Calculated properties

With HSE06 on r2SCAN geometries, we obtain for As on Ga's site at the Ga core of the Lomer edge dislocation in gallium monophosphide [F-43m] (Burgers vector 1/2⟨110⟩, line along ⟨110⟩, glide plane (001), core structure: 5/7 ring, one defect per 15.4 Å of line) (remark: not checked against measurements; includes the potential of a charged line, which depends on the cell; the crystal between the cell's cores is strongly sheared) a charge transition level ε(+2/0) at the dislocation core, relative to the bulk VBM of 1.37 eV.

With r2SCAN molecular dynamics, we obtain for the recoil ejection of TiCl from the surface of initially bare TiN(100), then modified (N replaced by 3 Cl: 1.4 per nm²) (kick along the outward normal to the group TiCl as a whole with ligands that it shared with its neighbours, which has 4 Ti-N and 3 Cl-Ti bonds to the surface and whose Ti lies 2.53 Å below the highest atom, 0.71 nm² cell at 0 K) (remark: not checked against measurements) an outward E_kin of TiCl3 after escape (estimate for 9.946 eV recoil) of 0.27 eV, an outward E_kin of TiCl3 after escape (estimate for 12.61 eV recoil) of 1.21 eV and an outward E_kin of TiCl3 after escape (estimate for 13.33 eV recoil) of 1.36 eV.

With rev-vdW-DF2, we obtain for the band of the O-H stretch of OH bonded to Hf and In (mixed with the O-H stretch of OH bonded to Hf; one mode per cell) at the reacting site after the step Hf-O-H* + InMe3 → Hf-O-InMe2* + CH4 (earlier: HfCl4 binds at O-H and loses Cl as HCl, then H2O replaces the grafted group's Cl with OH, releasing HCl (three times)) on α-cristobalite SiO2(101) with 4.9 single silanols per nm² (1.6 nm² cell) (remark: the product may have lower forms) a d_avg of the bonds involved in the stretching mode of 0.969 angstrom.

With PBEsol on HSE06 geometries, we obtain for lutetium incorporated on the hafnium sublattice next to scandium incorporated on the hafnium sublattice (Lu_Hf–Sc_Hf) in monoclinic hafnium(IV) oxide [P21/c] (charge -1, spin 1/2, about C1 symmetry, nucleus: Sc with 7 O at 2.06 to 2.25 Å, part of the defect, 2.1 Å from the atom with the most spin) (remark: transition-metal guests' couplings missed their lab check; this charge is never the stable one) an isotropic component of the ⁴⁵Sc hyperfine interaction of -10.3 MHz and a ⁴⁵Sc dipolar hyperfine coupling constant T (A_∥ = a_iso + 2T) of 0.30 MHz.